crystal & symmetry & system & functional & remark & result \\
\hline
the reaction iPr-amd* + O* → CH3CH(CH3)NC(CH3)NC(CH3)CH3* + OH* on Cu(111) & - & iPr-amd: N,N'-diisopropylacetamidinate & r²SCAN+rVV10//rev-vdW-DF2 & the same calculation in rev-vdW-DF2 missed its lab check & E$_{TS}$ − E$_{IS}$, with the reactants adsorbed separately as the initial state 1.01 eV \\
the reaction MoO2(NH2)Br2* → MoO2(HBr)(NH)Br* on Mo/N-terminated β-Mo2N(001) & - & - & harmonic transition-state theory on r²SCAN+rVV10//rev-vdW-DF2 & the same calculation in rev-vdW-DF2 missed its lab check on barriers & base-10 logarithm of the forward reaction rate constant in s⁻¹ at 200 °C -2.7; base-10 logarithm of the forward reaction rate constant in s⁻¹ at 300 °C 0.1; base-10 logarithm of the forward reaction rate constant in s⁻¹ at 400 °C 2.1; log₁₀ of the backward rate constant k$_b$ (s⁻¹) at 300 °C 12.8 \\
the reaction CHCHCHCHCCHC* → CCHCHCHCCHC* + H* on Ir(111) & - & - & rev-vdW-DF2 & - & TS C···H distance (bond cleavage) 1.43 angstrom; magnitude of the imaginary frequency at the transition state in the rigid-slab approximation 723 1/cm; net adsorbate charge at the transition state from Bader analysis -0.80 e; ΔE$_{ZPE}$‡ for the forward reaction -0.12 eV \\
Heusler Rh2CuSn & Fm-3m & r2SCAN structure & HSE06 + Boltzmann transport with a constant mean free path & the same calculation in r2SCAN missed its lab check & 1/(e·abs(mean R$_H$)) at 295 K 1.52 ×10²² cm⁻³; Hall-effect mobility at 295 K per nm of carrier mean free path 3.15 cm2/V·s \\